Simulation summary

With PBEsol, we obtain for tetragonal (P42/nmc) ZrO2 with La on 3.12% of the cation sites, Ga on 3.12% of the cation sites and compensating vacancies on 1.56% of the O sites (stress-free, one quasi-random Zr30LaGaO63 cell) (remark: the same calculation in r2SCAN+rVV10 missed its lab check) a mean static dielectric constant at fixed strain of 46.1, a smallest principal value of εr^S (static) of 23.0, an intermediate principal clamped static permittivity ε^S of 51.9 and a largest principal static εr at constant strain of 63.5.

Calculations on the band of the umbrella of SiH3 bonded to O (mixed with the O-Si stretch of SiH3 bonded to O; the lower in wavenumber of 2 such; one mode per cell) at the reacting site after the step Hf-O-H* + SiH3(NiPr2) → Hf-O-SiH3* + HNiPr2 (earlier: HfCl4 binds at O-H and loses Cl as HCl, then H2O replaces the grafted group's Cl with OH, releasing HCl (three times)) on OH-terminated α-cristobalite SiO2(101) with 4.9 single Si-OH groups per nm² (1.6 nm² supercell) with rev-vdW-DF2 (remark: such values missed their lab check in r2SCAN+rVV10; the product may have lower forms) yield a harmonic vibrational wavenumber ν̃ of 941 cm^-1.